First-principles data

formula & space group & case & method & remark & energy of the overall reaction per atom removed [eV] \\
\hline
β-ZrF₄(100) with one added ZrF₄ unit & - & reaction Zr* + 4 F* + 2 CH3COOH(g) → ZrF2(CH3COO)2(g) + 2 HF(g) at the added Zr atom (originally bonded to 6 F), surface area of 1.54 nm² per cell & rev-vdW-DF2//r2SCAN+rVV10 & r2SCAN+rVV10 missed its lab check on which materials etch & 1.65 \\
anatase TiO₂(101) covered with 10.3 F per nm² & - & reaction Ti* + 4 F* + 3 HI(g) → Ti vacancy + TiFI3(g) + 3 HF(g) at a top Ti atom (originally bonded to 4 O and 2 F), surface area of 1.16 nm² per cell & ωB97M-V//r2SCAN+rVV10 & r2SCAN+rVV10 missed its lab check on which materials etch & 4.73 \\
bulk GaF3 & R-3c & etch reaction GaF3(s) + 2 C2H6(g) → GaF(C2H5)2(g) + 2 HF(g) & r2SCAN+rVV10 & - & 4.68 \\
α-AlF3(01-12) at its sixfold site & - & reaction Al* + 3 F* + 3 Hacnac(g) → Al vacancy + Al(acnac)3(g) + 3 HF(g) (acnac = 4-iminopent-2-en-2-olate) at a top Al atom (originally bonded to 6 F), 1.92 nm² cell & HSE06-D3(BJ)//r2SCAN+rVV10 & r2SCAN+rVV10 missed its lab check on which materials etch & 4.85 \\
pristine NiO(100) surface & - & reaction Ni* + 2 HCl(g) + NH3(g) → Ni vacancy holding 2 H + NiCl2(NH3)(g) at a top Ni atom (originally bonded to 5 O), surface area of 1.38 nm² per cell & HSE06-D3(BJ)//r2SCAN+rVV10 & not checked against measurements & -0.56 \\
crystalline CoCl₂ & R-3m & etch reaction CoCl2(s) + N2H4(g) → CoCl2(N2H4)(g) & HSE06-D3(BJ)//r2SCAN+rVV10 & only r2SCAN+rVV10 has a lab check's verdict & 1.08 \\
crystalline CdF₂ & Fm-3m & etch reaction CdF2(s) + C2H6(g) → CdF(C2H5)(g) + HF(g) & ωB97M-V//r2SCAN+rVV10 & only r2SCAN+rVV10 has a lab check's verdict & 3.74 \\
fluorinated rutile SnO₂(110) (9.3 F/nm²) & - & reaction Sn* + 4 F* + PEt3(g) → Sn vacancy + SnF4(PEt3)(g) at a top Sn atom (originally bonded to 5 O and 1 F), surface area of 1.29 nm² per cell & rev-vdW-DF2//r2SCAN+rVV10 & not checked against measurements; sensitive to the slab's thickness & 3.16 \\
crystalline BaF₂ & Fm-3m & etch reaction BaF2(s) + 2 HI(g) → BaI2(g) + 2 HF(g) & rev-vdW-DF2//r2SCAN+rVV10 & only r2SCAN+rVV10 has a lab check's verdict & 3.27 \\
crystalline FeCl₂ & C2/m & etch reaction FeCl2(s) + 2 NH3(g) → FeCl2(NH3)2(g) & rev-vdW-DF2//r2SCAN+rVV10 & only r2SCAN+rVV10 has a lab check's verdict & -0.05 \\
pristine CaO(100) surface & - & reaction Ca* + 2 HCl(g) + 2 CO(g) → Ca vacancy holding 2 H + CaCl2(CO)2(g) at a top Ca atom (originally bonded to 5 O), surface area of 1.37 nm² per cell & HSE06-D3(BJ)//r2SCAN+rVV10 & not checked against measurements & -0.47 \\
bare β-Ga2O3(010) & - & reaction Ga* + 3 HCl(g) + en(g) → Ga vacancy holding 3 H + GaCl3(en)(g) (en = ethylenediamine) at a top Ga atom (originally bonded to 3 O), 1.37 nm² cell & ωB97M-V//r2SCAN+rVV10 & not checked against measurements; the surface is metastable, as it has a lower form & -5.53 \\
fluorinated monoclinic HfO2(-111), with 18.3 F per nm² & - & reaction Hf* + 4 F* + 3 CH3SH(g) → Hf vacancy + HfF(SCH3)3(g) + 3 HF(g) at a top Hf atom (originally bonded to 6 F; already out on the surface, 6.3 Å from its lattice site), in a rebuilt form of the surface, 1.31 nm² cell & rev-vdW-DF2//r2SCAN+rVV10 & r2SCAN+rVV10 missed its lab check on which materials etch; the surface has many rebuilt forms, and lower ones may exist; the surface is metastable, as it has a lower form & 4.72 \\
(111)-oriented β-PbF₂ surface & - & reaction Pb* + 2 F* + 2 CH4(g) → Pb vacancy + Pb(CH3)2(g) + 2 HF(g) at a top Pb atom (originally bonded to 7 F), surface area of 1.35 nm² per cell & ωB97M-V//r2SCAN+rVV10 & r2SCAN+rVV10 missed its lab check on which materials etch; may include a rearrangement of the surface; the vacancy's form may be peculiar to r2SCAN+rVV10 & 5.81 \\
(01-12) FeF₃ at the fivefold site & - & reaction Fe* + 3 F* + 3 Sn(acac)2(g) → Fe vacancy + Fe(acac)3(g) + 3 SnF(acac)(g) at a top Fe atom (originally bonded to 5 F), surface area of 1.33 nm² per cell & rev-vdW-DF2//r2SCAN+rVV10 & r2SCAN+rVV10 missed its lab check on which materials etch; another spin state is close in energy & 2.21 \\
bulk ZnCl2 & Pna21 & etch reaction ZnCl2(s) + PEt3(g) → ZnCl2(PEt3)(g) & HSE06-D3(BJ)//r2SCAN+rVV10 & only r2SCAN+rVV10 has a lab check's verdict & 0.34 \\